Computed values

Q: What does HSE06-D3(BJ)//r2SCAN+rVV10 with a ωB97M-V cluster correction give for the reaction O-Ge(OEt)3* + Te(SiMe3)2 → O-Ge(OEt)2(Te(SiMe3))* + SiMe3(OEt) (ligand swap with a co-reactant; following O-H* + Ge(OEt)4 → O-Ge(OEt)3* + EtOH; the grafted Ge is bonded to one O of the surface) on SiO$_{2}$(101) (α-cristobalite, 4.9 single silanols/nm²) (slab area 1.63 nm² per cell) (remark: not checked against measurements)?
A: The activation barrier (from the adsorbed state) is 1.57 eV, the transition-state energy (relative to the separated reactants) is 0.80 eV, the reverse barrier (from the adsorbed products) is 2.30 eV and the overall barrier (largest rise from any state to a later one, desorption included) is 1.57 eV.